DFT results

| Crystal | Space group | Theory | Remark | Energy of mixing from SrHfO3 and SrZrO3 in the Imma structure [meV/atom] |
|---|---|---|---|---|
| ordered SrHf0.5Zr0.5O3 | No. 12 | MS2 | doubtful: it includes the strain energy of another functional's geometry | 0.105 |